Relaxed structures from a DFT study of N on P's site at the P core of the 90° Shockley partial in InP (F-43m)

They can include metastable forms and reference structures, such as a clean host or a free molecule. Learned potentials proposed many of the starting structures, and made any amorphous part.

The defect in the dipole's cell (In288NP287), relaxed in r2SCAN:
576
Lattice="20.4103 -20.5032 0.021 22.9027 20.5032 -0.0398 0 0 16.707" pbc="T T T"
P 11.418 -10.669 0.022
P 21.139 -7.262 0.003
P 28.306 -7.267 0
In 8.951 -6.365 0.016
In 23.549 -6.399 0.002
In 30.704 -6.441 0.015
P 8.849 -3.81 0.014
P 23.707 -3.837 -0.001
In 33.327 -3.214 0.022
In 3.953 -2.979 0.004
In 18.937 -2.982 -0.002
In 26.115 -2.962 -0.005
P 19.367 -0.446 -0.007
In 1.1 0.425 -0.001
In 8.183 0.409 0.033
P 22.073 2.991 -0.009
In 17.375 3.912 -0.004
In 24.489 3.866 -0.011
P 24.6 6.421 -0.004
P 31.883 6.359 0.042
P 17.437 6.458 0.004
In 19.831 7.285 -0.004
In 27.02 7.266 0.002
In 34.307 7.25 -0.007
P 12.645 9.808 -0.015
P 19.839 9.836 0.005
P 27.053 9.827 -0.005
In 15.017 10.693 0.005
In 22.235 10.694 -0.007
In 29.473 10.684 0.008
P 29.439 13.247 -0.015
P 14.967 13.259 0.048
P 22.178 13.251 -0.014
In 17.378 14.026 0.002
In 24.583 14.104 -0.022
P 3.525 -0.44 0.062
In 31.862 3.781 0.117
In 14.547 0.599 0.196
P 33.944 -0.692 0.845
In 12.056 0.6 1.461
P 36 -0.645 1.73
P 12.756 -3.716 1.928
In 12.674 -6.295 2.03
P 30.054 -0.505 1.999
In 25.393 0.446 1.994
In 40.83 0.443 2.028
P 11.425 3.045 2.01
In 6.753 3.895 2.03
In 13.786 3.951 2.045
In 9.063 7.28 2.03
P 20.79 16.645 2.029
In 23.189 17.507 2.036
P 22.824 20.055 2.039
P 17.618 -17.511 2.082
In 20.03 -16.65 2.09
P 19.911 -14.096 2.09
P 27.08 -14.061 2.066
In 15.029 -13.271 2.094
In 22.319 -13.241 2.089
P 15.037 -10.69 2.091
P 22.288 -10.683 2.086
P 29.446 -10.682 2.078
In 31.854 -9.898 2.092
In 10.216 -9.763 2.116
In 17.464 -9.824 2.094
In 24.689 -9.82 2.087
P 31.845 -7.363 2.092
P 17.52 -7.256 2.099
P 24.73 -7.264 2.085
P 10.232 -7.177 2.102
In 19.947 -6.401 2.093
In 27.13 -6.42 2.084
P 27.286 -3.862 2.058
P 5.214 -3.817 2.104
P 20.108 -3.84 2.099
In 36.502 -3.159 2.112
In 29.701 -3.05 2.055
In 22.535 -2.967 2.083
In 7.64 -2.914 2.14
In 15.285 -2.924 2.06
P 15.909 -0.436 2.118
P 22.952 -0.425 2.06
In 4.777 0.429 2.128
In 18.282 0.432 2.109
P 4.389 2.976 2.069
P 18.505 2.991 2.083
P 25.71 2.993 2.065
In 35.546 3.703 2.063
In 28.164 3.82 2.073
In 20.899 3.856 2.085
P 35.509 6.305 2.063
P 21.004 6.413 2.087
P 28.244 6.389 2.083
P 13.837 6.487 2.079
In 30.677 7.238 2.135
In 16.234 7.295 2.084
In 23.404 7.28 2.087
P 16.223 9.849 2.092
P 23.435 9.84 2.084
P 30.707 9.819 2.097
In 18.626 10.665 2.091
In 25.846 10.698 2.083
P 18.576 13.217 2.095
P 25.808 13.259 2.072
In 20.96 14.09 2.072
In 28.225 14.126 2.077
In 34.227 -6.537 2.229
P 33.042 2.846 2.235
P 34.142 -4.003 2.309
P 7.232 -0.376 2.25
In 32.374 0.364 2.606
P 12.319 -0.416 3.854
In 28.843 0.419 4.038
In 37.078 0.422 3.982
In 26.131 -2.992 4.148
In 11.644 -2.882 4.088
P 26.459 -0.443 4.129
P 39.555 -0.441 4.051
In 1.124 0.43 4.144
P 14.921 2.98 4.118
P 36.846 2.965 4.142
P 7.873 3.104 4.141
In 39.285 3.836 4.125
In 10.264 3.937 4.111
P 10.253 6.48 4.12
P 24.414 16.649 4.131
In 19.625 17.522 4.128
P 21.222 -17.521 4.177
In 23.624 -16.663 4.181
P 16.276 -14.107 4.177
P 23.503 -14.108 4.178
In 25.899 -13.254 4.172
In 18.697 -13.247 4.177
P 11.423 -10.687 4.193
P 18.679 -10.686 4.176
P 25.852 -10.701 4.175
In 28.248 -9.876 4.17
In 13.835 -9.769 4.171
In 21.093 -9.829 4.175
P 21.147 -7.27 4.174
P 28.25 -7.334 4.175
P 13.864 -7.183 4.151
In 30.663 -6.603 4.187
In 16.315 -6.362 4.183
In 23.553 -6.401 4.171
In 9.029 -6.237 4.194
P 30.652 -4.08 4.159
P 37.691 -3.909 4.211
P 16.44 -3.798 4.192
P 23.718 -3.845 4.161
P 9.061 -3.631 4.199
In 3.921 -2.993 4.178
In 18.91 -2.96 4.182
P 3.528 -0.449 4.17
P 19.367 -0.426 4.238
In 14.716 0.406 4.193
In 21.799 0.438 4.181
P 29.362 2.939 4.181
P 22.088 2.99 4.168
In 17.306 3.847 4.16
In 24.506 3.856 4.159
P 31.885 6.33 4.238
P 17.397 6.41 4.173
P 24.616 6.419 4.168
In 34.312 7.227 4.159
In 12.649 7.289 4.17
In 19.797 7.253 4.172
In 27.036 7.278 4.169
P 12.637 9.828 4.176
P 19.819 9.809 4.176
P 27.079 9.848 4.167
In 15.044 10.619 4.211
In 22.215 10.68 4.169
In 29.502 10.73 4.177
P 22.164 13.238 4.161
P 29.506 13.312 4.16
In 17.388 14.039 4.193
In 24.568 14.094 4.155
In 31.86 3.745 4.321
P 15.019 13.158 4.273
In 32.942 -3.139 4.444
In 8.355 0.585 4.381
P 32.273 -0.649 5.106
In 10.842 0.587 5.652
P 30.199 -0.638 5.943
P 36.128 -0.506 6.134
In 40.814 0.431 6.141
In 29.606 -3.129 6.238
In 25.375 0.454 6.25
P 11.43 3.037 6.175
In 28.136 3.847 6.246
In 13.819 3.859 6.223
P 13.832 6.416 6.24
In 9.063 7.273 6.221
P 25.794 13.244 6.243
In 20.965 14.094 6.25
In 28.21 14.105 6.24
P 20.82 16.653 6.224
In 23.21 17.52 6.226
P 22.842 20.071 6.189
P 17.595 -17.519 6.258
In 20.015 -16.663 6.264
P 19.9 -14.105 6.268
P 27.079 -14.068 6.274
In 22.31 -13.252 6.267
In 15.073 -13.224 6.266
P 15.055 -10.657 6.255
P 22.277 -10.692 6.267
P 29.447 -10.682 6.262
In 31.851 -9.88 6.291
In 10.219 -9.772 6.28
In 17.483 -9.812 6.263
In 24.676 -9.83 6.26
P 17.537 -7.252 6.256
P 24.712 -7.275 6.264
P 31.842 -7.34 6.303
P 10.232 -7.184 6.278
In 27.115 -6.452 6.267
In 19.962 -6.399 6.262
In 12.672 -6.299 6.263
P 27.212 -3.898 6.262
P 5.185 -3.845 6.261
P 20.128 -3.843 6.256
P 12.743 -3.714 6.269
In 36.497 -3.053 6.284
In 22.56 -2.978 6.258
In 7.602 -2.923 6.263
In 15.252 -2.908 6.301
P 6.984 -0.435 6.314
P 22.967 -0.437 6.265
In 4.614 0.421 6.295
In 18.121 0.444 6.309
P 4.377 2.98 6.256
P 18.477 2.993 6.256
P 25.696 3 6.255
In 20.887 3.844 6.251
In 35.637 3.838 6.277
In 6.752 3.884 6.256
P 20.994 6.406 6.26
P 28.237 6.408 6.263
P 35.558 6.399 6.252
In 16.224 7.253 6.273
In 23.399 7.269 6.253
In 30.671 7.25 6.305
P 16.233 9.803 6.301
P 23.426 9.831 6.257
P 30.704 9.828 6.269
In 18.629 10.647 6.268
In 25.839 10.683 6.253
P 18.588 13.198 6.269
In 34.23 -6.523 6.376
P 15.661 -0.369 6.417
P 33.22 2.927 6.432
P 34.178 -3.98 6.485
In 33.848 0.451 6.814
P 10.571 -0.435 8.03
In 29.154 0.424 8.198
In 37.362 0.403 8.167
In 25.892 -13.204 8.346
In 28.276 -9.823 8.348
P 13.897 -7.23 8.327
In 16.339 -6.392 8.349
P 16.493 -3.838 8.344
In 18.94 -2.98 8.347
In 11.268 -2.903 8.259
P 39.744 -0.457 8.275
P 19.369 -0.444 8.344
P 26.665 -0.435 8.266
In 21.775 0.443 8.33
P 36.875 2.933 8.348
P 7.931 2.981 8.322
P 22.073 2.992 8.343
P 29.398 2.967 8.315
P 15 3.114 8.337
In 10.291 3.893 8.275
In 24.49 3.865 8.339
In 39.289 3.851 8.323
P 10.252 6.441 8.301
P 24.599 6.42 8.346
In 34.309 7.244 8.348
In 12.653 7.25 8.327
P 12.645 9.792 8.342
P 27.052 9.825 8.346
In 22.23 10.697 8.348
P 29.438 13.245 8.336
P 22.174 13.255 8.343
In 24.58 14.106 8.334
P 24.432 16.662 8.322
In 19.628 17.49 8.326
P 21.212 -17.523 8.355
In 23.611 -16.661 8.36
P 16.28 -14.093 8.36
P 23.508 -14.1 8.356
In 18.701 -13.237 8.36
P 11.419 -10.674 8.375
P 18.677 -10.675 8.358
P 25.872 -10.654 8.35
In 13.845 -9.8 8.351
In 21.093 -9.821 8.356
P 21.144 -7.259 8.357
P 28.306 -7.268 8.358
In 8.949 -6.367 8.367
In 23.555 -6.397 8.356
In 30.706 -6.439 8.383
P 30.793 -3.872 8.372
P 37.684 -3.935 8.359
P 8.847 -3.812 8.366
P 23.726 -3.836 8.356
In 3.947 -2.981 8.362
In 26.141 -2.965 8.357
P 3.522 -0.442 8.419
In 1.098 0.424 8.355
In 8.18 0.405 8.387
In 17.372 3.916 8.354
P 31.888 6.344 8.396
P 17.432 6.463 8.368
In 19.827 7.286 8.352
In 27.021 7.263 8.352
P 19.834 9.837 8.362
In 15.036 10.635 8.392
In 29.473 10.681 8.357
In 17.385 14.022 8.353
In 31.874 3.76 8.476
P 14.997 13.185 8.452
In 14.546 0.599 8.55
In 33.188 -3.094 8.682
P 33.943 -0.625 9.255
In 12.054 0.599 9.816
P 36.014 -0.646 10.088
P 12.755 -3.716 10.28
In 25.401 0.445 10.346
P 17.619 -17.51 10.442
In 20.031 -16.65 10.447
P 19.912 -14.095 10.445
P 27.082 -14.06 10.419
In 22.32 -13.241 10.444
P 15.037 -10.689 10.446
P 22.289 -10.683 10.442
P 29.449 -10.678 10.431
In 31.858 -9.892 10.441
In 17.464 -9.823 10.447
In 24.689 -9.82 10.444
P 24.729 -7.263 10.442
In 19.948 -6.401 10.445
In 27.129 -6.42 10.442
In 12.675 -6.295 10.382
P 27.279 -3.862 10.449
P 20.108 -3.839 10.448
In 22.535 -2.966 10.431
In 15.285 -2.924 10.411
P 30.078 -0.506 10.374
P 22.958 -0.425 10.412
In 40.835 0.443 10.394
P 4.389 2.976 10.422
P 11.425 3.044 10.367
P 18.505 2.991 10.438
P 25.71 2.993 10.416
In 35.542 3.705 10.443
In 28.165 3.82 10.427
In 6.753 3.896 10.383
In 20.899 3.857 10.437
In 13.786 3.95 10.402
P 35.508 6.306 10.424
P 21.004 6.414 10.44
P 28.245 6.388 10.435
P 13.838 6.486 10.439
In 9.064 7.282 10.382
In 23.404 7.281 10.438
P 23.435 9.84 10.436
P 30.707 9.82 10.447
In 25.846 10.698 10.434
P 25.808 13.259 10.425
In 20.961 14.091 10.435
In 28.225 14.126 10.429
P 20.795 16.645 10.437
In 23.193 17.508 10.413
P 22.828 20.056 10.4
In 15.029 -13.27 10.451
In 10.216 -9.763 10.467
P 31.85 -7.356 10.454
P 17.521 -7.256 10.452
P 10.232 -7.176 10.454
P 5.214 -3.816 10.459
In 36.508 -3.164 10.467
In 29.69 -3.048 10.489
In 7.64 -2.914 10.493
P 15.909 -0.436 10.47
In 4.777 0.429 10.483
In 18.281 0.432 10.46
In 30.678 7.238 10.481
In 16.236 7.294 10.459
P 16.226 9.846 10.496
In 18.627 10.666 10.453
P 18.577 13.218 10.454
In 34.23 -6.523 10.593
P 7.232 -0.376 10.606
P 33.038 2.846 10.618
P 34.159 -3.989 10.843
In 32.386 0.359 11.05
P 12.32 -0.415 12.208
In 11.646 -2.881 12.44
P 39.542 -0.441 12.409
In 28.851 0.419 12.402
In 37.053 0.388 12.355
P 21.227 -17.52 12.532
In 23.629 -16.66 12.535
P 16.272 -14.113 12.532
P 23.508 -14.106 12.532
In 18.694 -13.251 12.531
In 25.904 -13.25 12.526
P 11.422 -10.68 12.547
P 18.677 -10.689 12.53
P 25.859 -10.697 12.53
In 28.256 -9.872 12.526
In 13.836 -9.766 12.524
In 21.091 -9.831 12.529
P 21.142 -7.271 12.528
P 28.252 -7.33 12.532
P 13.863 -7.182 12.504
In 30.659 -6.592 12.549
In 16.314 -6.362 12.536
In 23.547 -6.402 12.525
In 9.03 -6.235 12.546
P 16.438 -3.798 12.543
P 23.696 -3.845 12.519
In 3.928 -2.99 12.537
In 18.907 -2.961 12.531
In 26.101 -2.985 12.512
P 3.532 -0.446 12.528
P 26.46 -0.439 12.487
In 1.128 0.432 12.502
In 14.717 0.405 12.547
In 21.798 0.438 12.529
P 29.357 2.943 12.54
P 36.844 2.941 12.51
P 14.923 2.979 12.474
P 22.088 2.99 12.519
P 7.876 3.11 12.494
In 17.309 3.842 12.518
In 39.279 3.827 12.483
In 10.266 3.947 12.465
In 24.505 3.858 12.508
P 17.403 6.404 12.537
P 24.617 6.42 12.518
P 10.259 6.491 12.474
In 34.311 7.236 12.514
In 12.654 7.305 12.526
In 19.801 7.253 12.528
In 27.036 7.28 12.519
P 12.642 9.847 12.53
P 19.825 9.809 12.534
P 27.08 9.849 12.518
In 22.22 10.677 12.525
In 29.503 10.732 12.527
P 22.169 13.235 12.518
P 29.508 13.314 12.511
In 17.38 14.048 12.542
In 24.571 14.093 12.512
P 24.423 16.648 12.497
In 19.572 17.521 12.519
P 30.739 -4.075 12.562
P 37.622 -3.906 12.615
P 9.063 -3.629 12.551
P 19.367 -0.428 12.588
P 31.879 6.351 12.593
In 15.032 10.682 12.596
In 8.357 0.591 12.734
In 31.846 3.773 12.677
P 14.992 13.236 12.68
In 33.059 -3.237 13.092
P 32.28 -0.707 13.552
In 10.844 0.592 14.004
P 30.18 -0.66 14.316
P 36.042 -0.572 14.474
In 40.81 0.428 14.492
P 11.431 3.042 14.528
P 22.839 20.072 14.543
P 17.6 -17.523 14.611
In 20.018 -16.663 14.617
P 19.9 -14.106 14.622
P 27.095 -14.051 14.627
In 22.31 -13.252 14.621
In 15.073 -13.222 14.62
P 15.054 -10.656 14.609
P 22.276 -10.693 14.621
P 29.483 -10.644 14.614
In 10.218 -9.766 14.634
In 17.481 -9.813 14.617
In 24.676 -9.832 14.613
In 31.889 -9.813 14.642
P 17.533 -7.253 14.61
P 24.705 -7.278 14.618
P 10.232 -7.179 14.631
In 27.107 -6.457 14.62
In 19.957 -6.401 14.615
In 12.673 -6.298 14.617
P 27.187 -3.904 14.614
P 5.194 -3.845 14.616
P 20.115 -3.845 14.609
P 12.744 -3.713 14.623
In 29.578 -3.154 14.586
In 36.233 -3.161 14.646
In 22.54 -2.975 14.613
In 7.608 -2.92 14.617
P 22.959 -0.436 14.616
In 4.621 0.428 14.649
In 25.364 0.46 14.6
P 4.386 2.988 14.61
P 18.483 2.986 14.61
P 25.691 3.005 14.609
In 20.89 3.842 14.604
In 35.638 3.847 14.628
In 6.761 3.898 14.61
In 13.82 3.864 14.576
In 28.13 3.854 14.6
P 13.834 6.423 14.593
P 21 6.403 14.613
P 28.233 6.414 14.617
P 35.558 6.406 14.606
In 9.08 7.304 14.574
In 16.224 7.264 14.626
In 23.403 7.267 14.606
P 23.432 9.828 14.61
P 30.702 9.838 14.623
In 18.633 10.655 14.622
In 25.844 10.682 14.606
P 18.583 13.204 14.623
P 25.8 13.242 14.597
In 20.962 14.088 14.603
In 28.215 14.105 14.594
P 20.812 16.647 14.58
In 23.203 17.522 14.58
P 31.906 -7.257 14.65
In 34.232 -6.207 14.738
In 15.252 -2.909 14.654
P 6.989 -0.431 14.668
In 18.123 0.438 14.662
In 30.665 7.264 14.66
P 16.235 9.817 14.654
N 34.198 -3.971 14.822
P 15.662 -0.371 14.77
P 33.212 2.964 14.782
In 33.826 0.506 15.196
P 10.573 -0.433 16.382
In 29.131 0.425 16.54
In 37.331 0.355 16.486
In 11.27 -2.901 16.613
P 39.727 -0.459 16.618
P 26.645 -0.433 16.616
In 10.293 3.901 16.627
In 19.566 17.489 16.641
P 21.216 -17.523 16.708
In 23.614 -16.659 16.713
P 16.275 -14.103 16.711
P 23.511 -14.099 16.708
In 18.696 -13.242 16.712
In 25.896 -13.201 16.699
P 18.674 -10.68 16.71
P 25.877 -10.652 16.702
In 13.844 -9.799 16.705
In 21.09 -9.824 16.709
In 28.282 -9.821 16.698
P 13.896 -7.229 16.681
In 16.338 -6.393 16.703
P 30.861 -3.88 16.66
P 37.602 -3.936 16.672
P 16.49 -3.839 16.699
In 21.772 0.442 16.685
P 36.871 2.902 16.681
P 7.934 2.986 16.675
P 29.391 2.969 16.665
P 15.002 3.113 16.688
In 39.281 3.838 16.67
P 10.256 6.45 16.654
In 12.655 7.263 16.677
P 24.44 16.661 16.666
